First-principles data

According to LAK, rutile MgF2 (P42/mnm) has a compression modulus of 111 GPa. Experiment gives MgF2 (P42/mnm) a bulk modulus of 99.1 GPa.
According to HSEsol, Co2VGa (Fm-3m) has a cell parameter a of 5.693 angstrom. As measured, it has a = 5.786 Å (298 K).